DFT results

orthorhombic barium dichloride (Pnma, No. 62), (001)-oriented surface, film 4.7 angstroms in thickness; HSE06@PBE; theoretical smallest direct gap: 7.203 eV
ordered In$_{0.5}$Ga$_{0.5}$As (P3m1, No. 156), (11-20)-oriented surface, film 10.3 angstroms in thickness; PET-OMat-S (machine-learned potential); surface energy: 0.4 J/m2
Al$_{2}$BiGa$_{5}$O$_{12}$ (R3, No. 146); DFT-PBEsol; effective mass of electrons: 0.47 m_e
Co$_{2}$Fe$_{3}$Ni$_{7}$ (Pmm2, No. 25), $\mathrm{Pt_{Ni}}$ (site 4 of 7), 14.3% Pt doping; WC; D(E) averaged from about 0.4 eV below to about 0.4 eV above E$_{F}$: 0.815 states/eV per atom; spin polarization P close to the Fermi level: -45.60 %; total magnetic moment per cell: 15.73 μ_B; maximum atom-resolved spin moment: 2.904 μ_B
C$_{2}$SiW (P3m1, No. 156), -0.5% biaxial strain in the (0001) plane, indexed on the ordered cell; DFT-PBEsol; length of lattice vector a: 3.077 angstrom; unit cell dimension c: 11.12 angstrom
MgCu2-type Zn$_{2}$Zr, $\mathrm{Ti_{Zr}}$, 1/8 substitution; DFT-PBEsol (remark: doubtful); D(E) averaged from about 0.4 eV below to about 0.4 eV above E$_{F}$: 0.966 states/eV per atom
Al$_{6}$CuRu$_{2}$ (C2/m, No. 12), (100)-oriented surface, film 4.2 angstroms in thickness; DFT-r2SCAN; vacuum work function: 3.6 eV
GeSiW (I4mm, No. 107), neutral $\mathrm{V_{W}}$, 27-atom supercell at -1% (001) epitaxial strain; DFT-PBE; D(E) averaged from about 0.4 eV below to about 0.4 eV above E$_{F}$: 0.210 states/eV per atom
Al$_{2}$NiTa (I-4m2, No. 119), (100)-oriented surface, film 5.6 angstroms in thickness; DFT (LDA); surface energy: 2.2 J/m2
magnesium thioindate (MgIn$_{2}$S$_{4}$) (I4$_{1}$/amd, No. 141), $\mathrm{Sb_{S}}$, 1/16 substitution; DFT-PBEsol (remark: doubtful); total magnetic moment per cell: 0.220 μ_B; maximum atom-resolved spin moment: 0.049 μ_B
graphite (carbon) (P6$_{3}$/mmc, No. 194), $\mathrm{N_{C}}$ (site 1 of 2), 2.08% N doping; DFT (LDA) (remark: doubtful); total magnetic moment per cell: 0.185 μ_B; maximum atom-resolved spin moment: 0.014 μ_B
AlInB2N4 (Cm); DFT-r2SCAN; average nearest-neighbor distance around Al (CN = 4): 1.878 angstrom; average nearest-neighbor distance around In (CN = 4): 2.181 angstrom
As$_{4}$CdGe$_{2}$Mg (I-4, No. 82); SevenNet-0+D3(BJ) (machine-learned potential); polycrystalline transverse sound velocity: 1.653 km/s; θ$_{D}$^el: 190.6 K
NbS$_{4}$Se$_{4}$W$_{3}$ (R3m, No. 160), freestanding sheet, 2 ML; PBE+D3(BJ) (remark: doubtful); vacuum work function: 5.2 eV
SSb$_{2}$Te$_{2}$, freestanding sheet; DFT-PBEsol (remark: doubtful); VBM depth below vacuum: 5.7 eV
half-Heusler NiSbY; DFT-PBEsol; effective mass of electrons: 0.76 m_e
NbSi$_{8}$Ti$_{2}$Zr (Cm, No. 8); DFT-PBE (remark: doubtful: it includes the strain energy of another functional's geometry); ΔE$_{f}$: -0.5 eV atom⁻¹
Al$_{2}$CTe, (11-20)-oriented slab, ~7 Å thick, indexed on the ordered crystal's axes, outermost Te replaced by Se; DFT-PBE; VBM depth below vacuum: 4.9 eV
CN$_{4}$Nb$_{5}$ (I4/m, No. 87), neutral $\mathrm{V_{N}}$, supercell size: 30 atoms; DFT-PBEsol; average nearest-neighbor outward relaxation at the defect site: -0.101 angstrom; largest displacement magnitude among host-lattice atoms: 0.178 angstrom
ErSeTeTl (R3m, No. 160), (11-20)-oriented surface, film 4.3 angstroms in thickness; DFT-r2SCAN; maximum atom-resolved spin moment: 2.949 μ_B
IrZr$_{2}$ (I4/mcm, No. 140); DFT-PBEsol; cell volume per atom: 20 Å³ per atom
NbW$_{3}$ (Cmmm, No. 65); DFT-PBEsol; cell volume per atom: 16 Å³ per atom
CrMoSi$_{2}$ (P2$_{1}$, No. 4); DFT-PBE; magnetic moment per atom: 0.3 μB/atom
Mo4STe7 (P3m1), Cl substituting for Te (site 1 of 7), 4.76% Cl; DFT (LDA) (remark: doubtful); total magnetic moment per cell: 0.005 μ_B; maximum atom-resolved spin moment: 0.001 μ_B
CsCl-type OsZr, (110)-oriented surface, film 9.3 angstroms in thickness; DFT-PBE; avg. NN distance r$_{NN}$: 2.769 angstrom; slab thickness d between the centres of the outermost atoms: 7.003 angstrom; minimum atomic pair distance r$_{min}$: 2.692 angstrom
Al$_{3}$CoNi$_{2}$ (P-3m1, No. 164), neutral $\mathrm{Ni_{Al}}$ (next to 2 Co and 6 Ni), 36-atom simulation cell, with respect to the elemental phases; PET-OMat-S (machine-learned potential); E$_{f}$: 1.0 eV
Ta2Ti2PN3 (I4/mmm); PBE+rVV10L (remark: doubtful: it includes the strain energy of another functional's geometry); mixing enthalpy with respect to P4/mmm TaTiN$_{2}$ and P4/mmm TaTiP$_{2}$: 269.9 meV per atom
ZrTiSe2Te2 (Pm); PBE+D3(BJ); cell volume per atom: 25 Å³ per atom
GaSeTeTl (R3m, No. 160), freestanding sheet, 1-layer-thick film; r2SCAN+D3(BJ); avg. NN distance r$_{NN}$: 2.657 angstrom; thickness between the outermost atoms: 5.214 angstrom; length of lattice vector a: 4.085 angstrom
PbSnO2 (P4/nmm), sheet, 1 layer; revPBE+D3(BJ); cleaving energy: 0.6 J/m2
calcium molybdenum oxide (CaMoO$_{4}$) (I4$_{1}$/a, No. 88), (001)-oriented surface, film 5.5 angstroms in thickness; DFT-r2SCAN; CBM depth below vacuum: 3.6 eV
AlLaO$_{6}$Sc$_{2}$ (R3, No. 146), $\mathrm{Cd_{Al}}$, 1/4 substitution; SevenNet-0+D3(BJ) (machine-learned potential); energy of substitution: 5.3 eV